According to DD-PBE0 on HSE06 geometries, Pd on Al's site in wurtzite AlN [P63mc] (charge -1, spin 1, about Cs symmetry, nucleus: Al with 4 N at 1.84 to 1.90 Å, 3.17 Å from the atom with the most spin, mean of 2 alike) has a quadrupole coupling constant C_Q(²⁷Al) of -4.79 MHz and a spin density integrated over the atom's Voronoi cell of 0.004 electrons.

At the r²SCAN on HSE06 geometries level, the Hf-Hf pair (Hf_Al–Hf_Al) in theta-aluminium oxide (charge +1, spin 1/2, on the Al site with 6 O at a mean 1.93 Å and the Al site with 6 O at a mean 1.93 Å, about Cs symmetry, nucleus: Al with 4 O at 1.74 to 1.78 Å, 3.25 Å from the atom with the most spin, mean of 2 alike) shows a quadrupole coupling constant C_Q(²⁷Al) of 4.71 MHz and a spin density integrated over the atom's Voronoi cell of 0.003 electrons.